{"formula": "gas-phase reaction PH2(NMe2) → PH2 + NMe2", "xc": "a collision-limit estimate on ωB97M(2)//PBE0-D3(BJ)", "remark": "not checked against measurements", "log10 of an upper bound on the high-pressure rate constant in s⁻¹ (200 °C)": -12.6, "log10 of an upper bound on the high-pressure rate constant in s⁻¹ (300 °C)": -7.2, "log10 of an upper bound on the high-pressure rate constant in s⁻¹ (400 °C)": -3.4}